According to r2SCAN meta-GGA, Y$_{2}$CoSi$_{2}$ (space group #12) (remark: the magnetic order is undecided) has a magnetization M of 0.3 μB/atom.

According to r2SCAN+rVV10, CsAlCl$_{4}$ (space group #62) has a magnetization M of 0.0 μB/atom.

According to r2SCAN meta-GGA, MgFeTi4O10 (space group Amm2) has a magnetization M of 0.0 μB/atom.

According to r2SCAN meta-GGA, Hf$_{5}$Ge$_{2}$Sb$_{2}$ (space group #64) has a magnetization M of 0.0 μB/atom.

At the r2SCAN meta-GGA level, La$_{4}$MgMo$_{2}$O$_{12}$ (space group #12) shows a magnetization M of 0.0 μB/atom.

According to r2SCAN meta-GGA, TiPdGe (space group #189) has a magnetization M of 0.0 μB/atom.

According to r2SCAN meta-GGA, PrGaC (space group #63) (remark: 4f moments left out) has a magnetization M of 0.0 μB/atom.

According to r2SCANh, LuZnGaO$_{4}$ (space group #160) has a magnetization M of 0.0 μB/atom.